r2SCAN run on Ag2 Ca2 Mn1 Ni7 in #6 finished: mean bond length between the Mn site and its 6 nearest neighbours = 2.491 Å
PBEsol run on Mn2 Nb1 O8 V1 in #10 finished: mean bond length between the Mn site and its 6 nearest neighbours = 1.911 Å
rev-vdW-DF2 run on MnMoSe3Te in Pm finished: mean bond length between the Mn site and its 6 nearest neighbours = 2.490 Å
PBEsol run on Ge4 Mn2 Se1 Te5 in #12 (remark: not the ground state) finished: mean bond length between the Mn site and its 6 nearest neighbours = 2.818 Å
r2SCAN run on Mg1 Mn2 O3 in #12 finished: mean bond length between the Mn site and its 6 nearest neighbours = 2.213 Å
rVV10 run on Mn2 Nb1 Te6 in #12 finished: mean bond length between the Mn site and its 6 nearest neighbours = 2.685 Å
r2SCAN run on Mn1 Na2 O4 Sc1 in #10 finished: mean bond length between the Mn site and its 6 nearest neighbours = 2.073 Å
r2SCAN run on La1 Mn1 O3 in #12 (remark: not the ground state) finished: mean bond length between the Mn site and its 6 nearest neighbours = 2.008 Å
PBEsol run on Mn1 Se4 W1 in #13 finished: mean bond length between the Mn site and its 6 nearest neighbours = 2.386 Å